Within r2SCAN meta-GGA, CrLi3Se6V2 in C2/m is found to have a density of electronic states at εF of 0.26 per eV per atom.

Cl6KRb2Sb in P21/c was studied in r2SCAN+rVV10, where its formation energy per atom equals -1.8 eV per atom.

Within r2SCAN meta-GGA, Au2Cu4Y3 in C2/m is found to have a 4d-projected local density of states at the Fermi level per eV per yttrium atom of 0.88, a 3d-projected local density of states at the Fermi level per eV per copper atom of 0.073 and a 5d-projected local density of states at the Fermi level per eV per gold atom of 0.061.

Within r2SCAN meta-GGA, Ca5Ni2Sb in I4/mcm is found to have a λ at the reflectance dip of 460 nm and a reflectance R(λ_dip) of 37 %.

In4S7Sr in Pmmn was studied in r2SCAN+rVV10 shifted to the HSE06 gap, where its calculated E_onset − Eg equals 0.49 eV, its E_onset (direct absorption, α = 10/μm) equals 3.41 eV, its α at 589 nm (direct transitions only) equals 0.00 per μm and its photovoltaic efficiency limit of a 0.5 μm film from direct optical transitions equals 4.6 %.

CdCsPuTe3 in Cmcm was studied in r2SCAN+rVV10, where its effective DOS Nv (T = 300 K) equals 8.1e+18 cm⁻³, its ΔE to next VB (same spin) equals 0.18 eV and its absolute VBM↑–VBM↓ separation equals 0.64 eV.

PuSe in R-3m was studied in r2SCAN meta-GGA, where its net magnetization equals 0.0 μ_B/atom.

Within r2SCAN+rVV10, N2Pr4Te3 in Pnma is found to have an average Bader volume per Pr atom of 21.5 Å3, an average Bader volume per N atom of 17.3 Å3 and an average Bader volume per Te atom of 43.4 Å3.

Within r2SCAN+rVV10, O19Ta6Te2 in P63/m is found to have a Ta 5d orbital occupancy per atom of 2.3, a tantalum 5d band centre (filled states only, valence band top at zero) of -3.96 eV, a Te 5s orbital occupancy per atom of 1.4, a tellurium 5s band centre (filled states only, valence band top at zero) of -7.47 eV, a Te 5p orbital occupancy per atom of 1.8 and a tellurium 5p band centre (filled states only, valence band top at zero) of -4.28 eV.

SrHAsO4·H2O in Pbca was studied in r2SCAN meta-GGA, where its electric field gradient Vzz at Sr equals 5.53 ×10²¹ V/m², its strontium electric field gradient (EFG) asymmetry parameter equals 0.83, its unsigned quadrupole coupling constant (QCC) of Sr equals 40.8 MHz, its highest Sr NQR frequency equals 6.41 MHz, its electric field gradient Vzz at As equals 10.5 ×10²¹ V/m² and its arsenic electric field gradient (EFG) asymmetry parameter equals 0.06.

low-temperature argyrodite Cu8GeS6 was studied in r2SCAN meta-GGA, where its electron effective mass for density of states calculations equals 0.28 m_0, its effective density of states in the conduction band at 300 K equals 3.7e+18 cm⁻³, its energy separation to the next conduction band equals 0.16 eV, its effective mass of a hole (m*h) equals 1.8 m_0, its hole DOS mass mdh equals 1.6 m_0 and its effective DOS Nv (T = 300 K) equals 5.1e+19 cm⁻³.

Within r2SCAN meta-GGA, BaMgInAl2 in Imm2 is found to have a plasma frequency of 3.83 eV, an RMS Fermi velocity of 6.44 ×10⁵ m/s, a product of resistivity and mean free path of 23.6 ×10⁻¹⁶ Ω m², a ħω_p,min of 2.62 eV, a maximum plasma frequency of 4.46 eV and an electrical resistivity times electron mean free path (ρ·λ) for transport along the best axis of 17.7 ×10⁻¹⁶ Ω m².